First-principles data

Calculations on calcium selenate (CaSeO4) [P2/c] with r²SCAN yield an E_form of -1.5 eV per atom. As measured, CaSeO4 (phase not stated) has a formation enthalpy of -265.25 kcal/mol (298 K).
Calculations on ScZr4Ti3Fe16 [P-43m] with PBEsol yield an elastic shear modulus of 75 GPa and an E-modulus of 196 GPa.
Calculations on LiNbO3-type manganese metastannate with r²SCAN+U yield a calculated direct band gap of 1.30 eV.
With r²SCAN+U, we obtain for InCrMo2O6 [R3] a magnetic moment of 0.3 μB/atom.
With r²SCAN, we obtain for Ru2CuSn [Fm-3m] an E_form of 0.1 eV per atom.
With r²SCAN+rVV10, we obtain for siderotil (FeSO4·5H2O) a calculated bandgap of 1.3 eV.
With diffusion Monte Carlo on cohesion (with LDA's fixed nodes, against r²SCAN), we obtain for BaSi(PO4)2 [C2/m] a diffusion Monte Carlo correction to the cohesive energy of -0.01 eV per atom.
With r²SCAN, we obtain for Ni9Ge [Pmmm] a density of 9.22 g/cc, an energy relative to the most stable decomposition products of 85 meV atom⁻¹, an atomization energy per atom of 4.59 eV per atom and a Fermi-level density of states of 1.13 per eV per atom.
Calculations on CoRhZrTe6 [Pm] (spin-paired calculation) with r²SCAN+rVV10 yield an E_form of -0.5 eV per atom.
Calculations on chromium(II) oxide (CrO) [P42/mmc] with r²SCAN+U yield a magnetic moment of 0.0 μB/atom.
With HSE06, we obtain for Ga2RuO6 [Pna21] a volume per atom of 11 Å3/atom.
With r²SCAN, we obtain for Ba2MnAlN3 [P-1] an E_form of -0.8 eV per atom.